Computed values

BeTe in #216, in tension along [110], other stresses relaxed by r2SCAN meta-GGA => separation of the beryllium–tellurium neighbours most extended by the load at 12.5% applied tensile strain 2.593 Å, separation of the beryllium–tellurium neighbours most extended by the load at 15% applied tensile strain 2.626 Å, separation of the beryllium–tellurium neighbours most extended by the load at 17.5% applied tensile strain 2.660 Å, separation of the beryllium–tellurium neighbours most extended by the load at 20% applied tensile strain 2.696 Å, separation of the beryllium–tellurium neighbours most extended by the load at 22.5% applied tensile strain 2.733 Å, separation of the beryllium–tellurium neighbours most extended by the load at 25% applied tensile strain 2.771 Å